Simulation summary

r2SCAN+U predicts that rubidium ferrite (space group I4̄2d, #122) has a mass per unit volume of 4.24 g/cc and a decomposition energy (negative if stable) of 5 meV/atom. DFT-r2SCAN predicts that NaW₂O₆ (space group Fm3̄m, #225) has a mass per unit volume of 7.18 g/cc, a decomposition energy (negative if stable) of 2 meV/atom, a cohesive energy Ec of 6.12 eV atom⁻¹ and a D(EF) of 0.15 per eV per atom. r2SCAN+U predicts that Cr5V3O16 (space group P1) has a mass per unit volume of 4.74 g/cc, a decomposition energy (negative if stable) of 35 meV/atom and a D(EF) of 0.11 per eV per atom. DFT-r2SCAN gives TiPO4 (space group I41/amd) a mass per unit volume of 3.90 g/cc, a decomposition energy (negative if stable) of 52 meV/atom and a cohesive energy Ec of 5.98 eV atom⁻¹. DFT-r2SCAN gives Ca3Y2Ni2 (space group P-6m2) a mass per unit volume of 3.12 g/cc, a decomposition energy (negative if stable) of 45 meV/atom, a cohesive energy Ec of 3.57 eV atom⁻¹ and a D(EF) of 0.92 per eV per atom. r2SCAN+rVV10 gives Ni2PdBr6 (space group C2/m) a mass per unit volume of 5.42 g/cc and a decomposition energy (negative if stable) of 23 meV/atom. r2SCAN+rVV10 gives EuSb₂O₄Cl (space group P4/mmm, #123) a mass per unit volume of 6.54 g/cc, a decomposition energy (negative if stable) of -4 meV/atom and a cohesive energy Ec of 4.64 eV atom⁻¹. DFT-r2SCAN predicts that terbium orthoniobate (space group I4₁/amd, #141) has a mass per unit volume of 5.95 g/cc and a decomposition energy (negative if stable) of 119 meV/atom. r2SCAN+U gives LaYCo₂O₆ (space group Cm, #8) a mass per unit volume of 6.88 g/cc. DFT-PBEsol predicts that B3 magnesium selenide has a mass per unit volume of 3.28 g/cc. In the lab, MgSe (phase not stated) shows a density of 4.21 g/cm³. DFT-r2SCAN predicts that IrZn₂In (space group Cmcm, #63) has a mass per unit volume of 10.32 g/cc, a cohesive energy Ec of 3.31 eV atom⁻¹ and a D(EF) of 0.334 per eV per atom. r2SCAN+rVV10 gives KHgBi (space group Pnma, #62) a mass per unit volume of 7.80 g/cc, a decomposition energy (negative if stable) of -13 meV/atom, a cohesive energy Ec of 1.77 eV atom⁻¹ and a D(EF) of 0.035 per eV per atom.